{"compound": "CoCp2 adsorbed on W(110), with half a layer of O in threefold hollows (2×1)", "system": "coverage 0.88 per nm², intact", "method": "rev-vdW-DF2", "remark": "not checked against measurements", "adsorption energy (negative if bound) [eV]": -1.36}
{"compound": "beta-gallium oxide", "system": "tantalum dopant on a gallium site (Ta_{Ga}), 6-fold O-coordinated Ga site, mean distance 2.00 Å, total magnetic moment 0 μB for q = +2 and 1 μB for q = +1", "method": "hybrid DFT (HSE06)", "remark": "such values missed their lab check", "structural relaxation energy of the q = +2 state from the atomic positions of the q = +1 state [eV]": 1.07, "S (q = +2, from the q = +1 geometry)": 21, "ħω_eff, charge state q = +2, along the +2/+1 configuration coordinate [meV]": 45, "ħω_eff, charge state q = +1, along the +2/+1 configuration coordinate [meV]": 44}
{"compound": "parallel-plate capacitor of wurtzite-type Al0.67Sc0.33N(0001) with both Pt(111) plates grounded", "system": "8 cation planes thick, ordered alloy with zigzag chains of the rarer cation, fcc Pt strained to fit the film, single domain, with In in place of all the outermost cations at its top interface, at the top electrode", "method": "r²SCAN+rVV10", "remark": "this method missed its lab check; a band edge is near the Fermi level in r2SCAN+rVV10, so carriers may spill into the film; an interface reacted; includes any change in the interface's bonding", "ΔφBn on switching P from pointing toward the electrode to pointing away from it [eV]": -0.84, "λ_eff of the electrode/film interface [Å]": -0.034}
{"compound": "(10-10) surface of GaN with one OH bonded to each outermost gallium atom and one H to each outermost nitrogen atom", "system": "etch step *Ga + *OH + HF(g) + NH3(g) → *Ga-F + H2O(g) + NH3(g) (HF turning OH into H2O, with NH3 as the proton's relay), cell area 0.99 nm²", "method": "HSE06-D3(BJ)//r²SCAN+rVV10", "remark": "the saddle covers only a later part of the step", "theoretical thin-slab bandgap (transition state, surface states included) [eV]": 3.82}